Within r2SCAN+rVV10, a surface O atom (bonded to 2 Hf, and to Hf of the adsorbate; 0.5 Å below the adsorbate-free surface's top heavy atom; one of 2 alike) beside the adsorbed product of the step O-H* + (O)2Hf(NEtMe)2* → (O)3Hf(NEtMe)* + HNEtMe (earlier: Hf(NEtMe)4 binds at O-H and loses NEtMe as HNEtMe, then the grafted group loses NEtMe as HNEtMe to another O-H) on hydroxylated monoclinic HfO2(-111), with 2.3 terminal OH and 2.3 bridging OH per nm² (coverage 0.76 per nm²) (remark: the product may have lower forms) is found to have a shortest O–Hf bond length of 2.12 angstrom, a maximum O–Hf bond length of 2.22 angstrom and a distance from surface O to the bonded Hf atom of the adsorbate of 1.97 angstrom.